DFT results

Formula & Symmetry & System & Functional & Electronic DOS in a window of about ±0.4 eV centered on the Fermi energy [states/eV per atom] & Degree of spin polarisation around E_F [%] & max. atomic spin moment m_s [Bohr magnetons] \\
\hline
RhCo2Ni8 & C2/m & under biaxial strain of -2.4% in the (010) plane, other dimensions fixed & DFT-r2SCAN & 0.987 & -69.09 & 1.902 \\